Simulation summary

Crystal; Space group; Method; Vzz at the Cs nucleus [×10²¹ V/m²]; Electric field gradient asymmetry η at the cesium nucleus; Magnitude of the Cs quadrupole coupling constant [MHz]; Highest NQR transition frequency for Cs [MHz]; Vzz at the Li nucleus [×10²¹ V/m²]; Electric field gradient asymmetry η at the lithium nucleus
CsLiMoO4; P63; DFT-r2SCAN; -3.52; 0.00; 0.292; 0.063; 0.018; 0.00